Simulation summary

1. TaRuCo (space group P63/mmc, hexagonal): HSE06 bulk modulus B0 292 GPa
2. Sr6Sb2AsBr3 (space group C2/m): PBEsol bulk modulus B0 26 GPa
3. Pb3HgS4 (space group P4/mmm, tetragonal): vdW-DF density of states within about 0.2 eV of the Fermi energy 0.043 states/eV per atom, polycrystalline shear modulus in the Voigt-Reuss-Hill approximation 25.15 GPa, E_VRH 64.01 GPa, elastic stiffness c11 76.69 GPa, elastic stiffness c12 40.37 GPa, elastic stiffness c13 20.06 GPa
4. Sc2GaN3 (space group I4/mmm), at 3 GPa: r2SCAN cell volume per atom 10.8 A^3/atom